First-principles data

r2SCAN+SOC gives BaRh2Ga3 (space group P6/mmm, No. 191) a density of states within about 0.2 eV of the Fermi level of 0.691 states/eV per atom.

LDA gives Ga3AlN2Sb2 (space group Cm, No. 8) (remark: doubtful) a density of states within about 0.2 eV of the Fermi level of 0.175 states/eV per atom.